r²SCAN+U predicts that Gd3CuO6 (space group R-3) has a shear elastic modulus of 47 GPa and an E of 125 GPa.

r²SCAN0, of the electrons alone, at long wavelengths predicts that cubic SnBaO<sub>3</sub> (space group Pm-3m, cubic) has a birefringence Δn of 0.000 and an index of refraction (n) of 1.962. Experiment gives it a refractive index of 2.2 (cubic perovskite, single crystal, at 400 nm).

r²SCAN gives a (11-22)-oriented surface of Ta<sub>2</sub>MgN<sub>3</sub> (space group P6<sub>3</sub>/mcm, hexagonal) a workfunction of 3.87 eV.

r²SCAN predicts that a (110)-oriented surface of GaSc<sub>3</sub>C (space group Pm-3m, cubic) has a surface energy per unit area of 1.73 J/m^2.

r²SCAN+rVV10 gives ScPtBi (space group F-43m) a volumetric mass density of 11.05 g/cc, a signed distance to the hull of all other phases (positive above) of -154 meV per atom, an atomization energy per atom of 5.34 eV per atom and an electronic DOS g(E<sub>F</sub>) of 0.01 per eV per atom.

r²SCAN+rVV10 predicts that a (012)-oriented surface of PbHg<sub>5</sub> (space group Pmmn, orthorhombic) has a surface energy per unit area of 0.52 J/m^2.

r²SCAN gives Ca<sub>7</sub>Ge<sub>3</sub>P<sub>2</sub> (space group Cmmm, orthorhombic) an atomic volume of 29.9 Å³ per atom.

Boltzmann equation in r²SCAN gives ilmenite TiCdO<sub>3</sub> (space group R-3, rhombohedral) a relative coherence contribution to the lattice thermal conductivity at room temperature (BTE, r2SCAN) of 6.77 %, a ratio of largest to smallest principal lattice thermal conductivity at room temperature from the phonon Boltzmann equation at the r²SCAN level of 1.16, a lattice thermal conductivity along the least conductive direction at room temperature (BTE, r2SCAN) of 5.57 W m⁻¹ K⁻¹, a mean relative phonon linewidth at room temperature (BTE, r2SCAN) of 2.88 % and a r²SCAN-calculated mean κ<sub>ph</sub> at room temperature of 6.2 W m⁻¹ K⁻¹.